Computed values

Calculations on chlorine substituting for oxygen in amorphous InGaZnO₄ with a low density of 5.24 g/cm³ (site-averaged) with DD-PBE0 (remark: a learned potential made the glass; not checked against measurements; some of its traps are shallow in r2SCAN, and may ionise in a larger cell) yield a trap depth Ec − Et (1-/1+) of 0.02 eV.
With DFT-r2SCAN, we obtain for Ni substituting for Al at the Σ3 (111)[1-10] symmetric tilt grain boundary in CsCl-type RhAl (substituting on the most open Al site, one solute atom per 0.61 nm²) (remark: not checked against measurements) an energy change on moving the solute from a substitutional site in bulk RhAl to the segregation site of -0.29 eV.